Crystal & Symmetry & Case & Theory & Remark & Result \\
\hline
Pd₈SnAs₂(100) & P1̄ & 4.5 Å thick layer & rev-vdW-DF2 & doubtful: it includes the strain energy of another functional's geometry & surface energy 1.29 J/m2 \\
Ba₂AuSb & P4/mmm & La_Ba, 1 out of 16 & r2SCAN & - & substitution energy -0.11 eV \\
Ba2SeTe & P4/mmm & (110) surface, 10.1 Å film & PBEsol & - & surface energy 0.29 J/m2 \\
YScCu₂Te₄ & P2/m & Ti_Y, 1 out of 4 & HSE06 & - & calculated widest gap near the Fermi level 0.785 eV; calculated gap between filled and empty levels 0.785 eV; net spin moment of the cell 1 μB; largest spin moment on one atom 1.018 μB \\
ordered InSb₀.₅P₀.₅ & P4̄m2 & - & LDA & - & bulk modulus 56 GPa \\
Mg5AgIn4 & P4/mmm & (110) surface, 4.6 Å film & PBEsol & - & density of states within about 0.2 eV of the Fermi level 0.493 states/eV per atom \\
SnHfSi2O7 & C2 & - & HSE06 & - & calculated widest gap near the Fermi level 4.138 eV; calculated gap between filled and empty levels 4.138 eV \\
La₂RuZn₃ & R3̄m & neutral Zn_La, 24 atoms per supercell & r2SCAN & - & density of states within about 0.4 eV of the Fermi level 0.628 states/eV per atom \\